At the DFT (PBE) level, Se substituting for Cl in Mg2PCl (space group R3m) (under +1.2% of biaxial strain in the (0001) plane (on the ordered crystal's own axes), 1 in 7) shows an energy of substitution of 0.47 eV.
According to rev-vdW-DF2, Se substituting for I in paraelectric SbSI (site fraction 1/8) has a total magnetization of the cell of 0.993 μ_B and a largest on-site spin moment of 0.298 μ_B.